Simulation summary

Within r2SCAN, MgMnN2 (space group R-3m) is found to have an elastic shear modulus of 173 GPa and a Young's modulus of elasticity of 411 GPa. Within r2SCAN+rVV10, Co4InAs3 (space group Imm2) is found to have a net magnetic moment μ of 0.0 μ_B/atom. orthorhombic MgV<sub>2</sub>O<sub>5</sub> (space group Cmcm, #63) was studied in r2SCAN+U, where its K<sub>0</sub> equals 111 GPa. Within r2SCAN+rVV10, Cd4BeTe5 (space group Imm2) (temperature: 300) is found to have a c-axis κ<sub>lat</sub> at room temperature from first-principles Boltzmann transport (r²SCAN) of 3.17 W/mK. Within r2SCAN, Tm6Ni2Ge (space group Immm) is found to have a density ρ of 9.68 g cm⁻³ and an electronic DOS g(E<sub>F</sub>) of 0.81 per eV per atom. cubic Pu<sub>3</sub>Al (space group Pm-3m, #221) was studied in r2SCAN, where its average screening-induced shift of the aluminum 2p3/2 level equals 0.00 eV. Within Boltzmann equation in r2SCAN, with Mg's mass set to 300, chalcopyrite MgSnP<sub>2</sub> (temperature: 300, mass of: Mg, mass: 300.0) is found to have a coherence fraction κ<sub>C</sub>/(κ<sub>P</sub> + κ<sub>C</sub>) at room temperature from r2SCAN BTE calculations with one element's mass modified of 0.81 %, a four-phonon scattering fraction for heat-carrying modes at room temperature from the Boltzmann transport equation with r2SCAN and an altered atomic mass for one element of 8.6 %, a phonon MFP at 50% κ<sub>L</sub> accumulation at room temperature from the r2SCAN BTE with the atomic mass of one element modified of 565.6 nm, a κ<sub>ph</sub>,a (300 K, r2SCAN BTE, modified mass for one atomic species) of 12.60 W/mK, a κ<sub>l</sub>,b (300 K, BTE, r2SCAN, mass substitution on one element) of 12.60 W/mK and a c-axis lattice thermal conductivity at room temperature from the Boltzmann transport equation in r2SCAN with the atomic mass of one element altered of 13.45 W/mK. orthorhombic Cs<sub>2</sub>PdAg<sub>2</sub> (space group Immm, #71) was studied in r2SCAN, where its ρ<sub>el</sub>-ph (T = 300 K, lowest-resistivity direction) equals 23.92 uOhm cm, its maximum-to-minimum directional resistivity ratio equals 7.72, its r2SCAN electron-phonon resistivity at 77 K in the Ziman approximation equals 8.54 uOhm cm, its phonon-limited temperature coefficient of resistivity α (r2SCAN, 300 K) equals 0.339 % per K, its Drude relaxation time at room temperature (r2SCAN) equals 18.0 fs and its ħω_p (r²SCAN) equals 2.70 eV. FeIrO4 (space group I41md) was studied in r2SCAN+U, where its mean free path at which the normalized cumulative κ<sub>ph</sub> reaches 0.5 at room temperature in r²SCAN+U BTE calculations equals 75.6 nm and its 4-phonon to total scattering rate ratio τ<sub>4ph</sub>⁻¹/τ<sub>tot</sub>⁻¹ for heat-carrying modes (phonon BTE, r2SCAN+U, 300 K) equals 3.7 %. triclinic LiMn<sub>6</sub>O<sub>12</sub> (space group P1, #1) was studied in r2SCAN, where its density ρ equals 4.28 g cm⁻³, its signed distance to the hull of all other phases (positive above) equals 70 meV per atom and its atomization energy per atom equals 4.89 eV per atom. Within r2SCAN, the (221) surface of Zr2MoSi2 (space group P4/mbm) is found to have an E<sub>surf</sub> of 2.3 J/m^2. Within HSE06, monoclinic Mn<sub>3</sub>FeS<sub>6</sub> (space group Pm, #6) is found to have a net magnetic moment μ of 0.0 μ_B/atom. Within r2SCAN, Ca3Si9B36C (space group R3m) is found to have a static dielectric constant ε<sub>0</sub> of 11. orthorhombic SrGa<sub>2</sub>As<sub>2</sub>O<sub>7</sub> (space group Pnma, #62) was studied in r2SCAN, where its density ρ equals 4.24 g cm⁻³, its signed distance to the hull of all other phases (positive above) equals 12 meV per atom and its atomization energy per atom equals 4.76 eV per atom. tetragonal ordered In<sub>0.5</sub>Al<sub>0.5</sub>Sb (space group P-4m2, #115) was studied in r2SCAN, where its K<sub>0</sub> equals 50 GPa. tetragonal B<sub>2</sub>AsP (space group P-4m2, #115) was studied in r2SCAN, where its Debye average elastic wave velocity (v<sub>m</sub>) equals 6.63 km/s, its max. P-wave velocity V<sub>P</sub> over all directions equals 9.64 km/s, its minimum sound velocity over all directions equals 5.49 km/s, its acoustic impedance Z (polycrystal) equals 38.9 MRayl and its κ<sub>min</sub> (Cahill, 300 K) equals 1.51 W/mK. Within r2SCAN+rVV10, Ti4SnSe8 (space group R-3m) is found to have an elastic shear modulus of 29 GPa and a Young's modulus of elasticity of 70 GPa. Within r2SCAN, the (001) surface of Mg4Au2In5 (space group P2/m) is found to have an E<sub>surf</sub> of 0.7 J/m^2. Within r2SCAN+rVV10, orthorhombic Sr<sub>5</sub>Sn<sub>2</sub>P<sub>6</sub> (space group Pbam, #55) is found to have a net magnetic moment μ of 0.0 μ_B/atom. Within r2SCAN, monoclinic CuCdAlTe<sub>3</sub> (space group Cm, #8) is found to have an EPC constant λ at a p-type doping level of 0.1 holes/atom (r2SCAN) of 0.23, a logarithmic average frequency of the Eliashberg function α²F(ω) from r2SCAN with 0.1 doped holes per atom of 8.0 meV, a T<sub>c</sub> (anisotropic, r2SCAN, 0.1 holes/atom) of 0.0 K and a superconducting critical temperature T<sub>c</sub> at a hole concentration of 0.1 per atom in r2SCAN of 0.0 K. monoclinic LiV<sub>3</sub>O<sub>8</sub> (space group P2<sub>1</sub>/m, #11) was studied in r2SCAN, where its density ρ equals 3.55 g cm⁻³, its signed distance to the hull of all other phases (positive above) equals -5 meV per atom and its atomization energy per atom equals 5.70 eV per atom. Cu2InAlS4 (space group I-4) was studied in r2SCAN, where its K<sub>0</sub> equals 78 GPa. cubic TbTe (space group Fm-3m, #225) was studied in PBEsol (remark: 4f moments left out), where its net magnetic moment μ equals 0.0 μ_B/atom. tetragonal W<sub>2</sub>AlB<sub>2</sub> (space group P4/mbm, #127) was studied in r2SCAN, where its mean atomic volume equals 11 Å³ per atom.